First-principles data

* GaP (gallium phosphide), sulfur–vacancy defect pair (S$_\text{P}$–V$_\text{Ga}$), charge -1, spin 1/2, about Cs symmetry, nucleus: P with 4 Ga at 2.36 to 2.38 Å, 3.95 Å from the atom with the most spin, mean of 2 alike: hybrid DFT (HSE06) (remark: the isotropic part lacks core polarization) smallest-magnitude principal value of the ³¹P hyperfine tensor 6.90 MHz, ³¹P hyperfine parameter A$_{yy}$ (principal value of intermediate magnitude) 7.15 MHz, ³¹P principal hyperfine coupling constant (largest in magnitude) 34.3 MHz